Computed values

Ta((CH3)3CN)(HN(CH3)2)(NH) adsorbed on N-terminated ε-TaN(10-11) by rev-vdW-DF2 (remark: this method missed its lab check) -> formation energy relative to Ta(s), CH4(g), NH3(g) and H2(g) -0.02 eV
4H-SiC [P63mc], Be on Si's site next to Mg on Si's site, on the hexagonal site of Si and the hexagonal site of Si, net spin 2 μB at charge 0 and 1 μB at charge -1, in a metastable form at charge -1 by HSE06 + one-dimensional multiphonon theory (remark: the spin is unsure; the carrier changes its orbital on the way; from an extrapolated curve; near or past the s-wave limit, so it only shows fast capture; such values missed their lab check badly, and real capture can be far faster) -> direct nonradiative multiphonon hole capture cross section at room temperature, initial charge state -1 1.4e-14 cm², direct nonradiative multiphonon hole capture cross section at T = 150 K, initial charge state -1 2.3e-14 cm², direct nonradiative multiphonon hole capture cross section at T = 450 K, initial charge state -1 1.3e-14 cm², nonradiative hole capture coefficient at room temperature, direct multiphonon emission, for a centre initially in charge state -1 1.3e-07 cm³/s, thermal activation energy of σp near 300 K, hole capture by the defect in charge state -1 -0.01 eV
reaction IrCp(CO)2* + O* → IrCp(CO)* + CO2* on Ir(111) precovered with 7.4 O per nm², 1.61 nm² cell by harmonic transition-state theory on r²SCAN+rVV10//rev-vdW-DF2 (remark: the same calculation in rev-vdW-DF2 missed its lab check on clean surfaces' barriers; the barrier may be far too high, as the path may not begin at the reactant's lowest pose; may be too fast, as any rise to the separated fragments isn't counted) -> log10 of the forward reaction rate per site in s⁻¹ at unit coverages and 200 °C 0.0, log10 of the forward reaction rate per site in s⁻¹ at unit coverages and 300 °C 2.3, log10 of the forward reaction rate per site in s⁻¹ at unit coverages and 400 °C 3.9
hydrogen at a Σ7 (321)[-111] symmetrical tilt grain boundary in body-centered cubic tungsten, 1.06 solute atoms per nm² by PBEsol (remark: the same calculation in r2SCAN missed its lab check) -> segregation energy at the most favorable segregation site, referenced to the lowest-energy bulk W site (negative means segregation is favorable) -1.02 eV
MgO [No. 225], lithium-on-magnesium substitution paired with a nitrogen-on-oxygen substitution, charge -1, spin 1/2, about C4v symmetry, nucleus: O with 1 Li at 2.04 Å and 5 Mg at 2.04 to 2.08 Å, 4.27 Å from the atom with the most spin by PBEsol on HSE06 geometries -> isotropic ¹⁷O hyperfine constant A_iso -0.65 MHz, anisotropic ¹⁷O hyperfine coupling constant b (A∥ = a + 2b) -0.49 MHz, electric quadrupole interaction constant eQV_zz/h of O-17 0.57 MHz, atomic spin population (Voronoi partitioning) 0.002 electrons
vitreous Y2Si2O7, one Kr atom by transition-state theory on rev-vdW-DF2 on r²SCAN+rVV10 geometries (remark: not checked against measurements; a learned potential made the glass; uncertain by an order of magnitude or more; a real film may be far more permeable; in some cells a lower path may be missing, or counted from a lower form of the glass) -> log10 of the permeability coefficient in mol/(m·s·Pa) at infinite dilution and 25 °C, median over 5 simulation cells -91.2, log10 of the permeability coefficient in mol/(m·s·Pa) at infinite dilution and 200 °C, median over 5 simulation cells -62.8, log10 of the permeability coefficient in mol/(m·s·Pa) at infinite dilution and 400 °C, median over 5 simulation cells -48.4, log10 of the permeability coefficient in mol/(m·s·Pa) at infinite dilution and 900 °C, median over 5 simulation cells -33.9
bare Cu(111), C atom (bonded to 3 H and C; 2.8 Å above the adsorbate-free surface's top heavy atom) of intact adsorbed dicobalt hexacarbonyl tert-butylacetylene, coverage 0.67 per nm² by r²SCAN+rVV10 (remark: partly dissociated, with a bond stretched by over 18%) -> C-H bond length (min) 1.09 Å, maximum C–H bond length 1.11 Å, C-C bond distance 1.53 Å
HfSiO4 [I41/amd], P on Si's site next to Si on Hf's site, in its lowest form at each charge by r2SCAN (remark: not checked against measurements) -> Ω_rel for q = +1 with EF at the valence-band maximum -12.3 Å³, relaxation volume (charge state +1, electron reservoir at the CBM) -8.4 Å³, ∂E^f/∂ε_biax, (001) plane, tensile ε > 0, q = +1, EF = VBM 392 meV/%, rate of change of the formation energy with uniaxial-stress tensile strain along [100], q = +1, Fermi energy at the valence band edge, lowest value over orientations 158 meV/%, max. dE_f/dε over orientations (uniaxial stress ∥ [100], tensile ε > 0, q = +1, EF = E_VBM) 214 meV/%